Q: What does HSEsol give for AgCuMgSiTe4 [I-4]?
A: The mean atomic volume is 29 Å³ per atom.

Q: What does HSE06 give for SiC (silicon carbide) [C2/m] (under uniaxial strain of -1.2% in the [100] direction)?
A: The calculated minimum direct band gap is 1.620 eV, the energy difference ΔE with respect to the unstrained lattice is 2.149 meV per atom and the applied uniaxial stress (σ > 0 for tension) is -5.379 GPa.
Experimentally, unstrained SiC (3C, F-43m) has a smallest direct gap of 6.0 eV (298 K).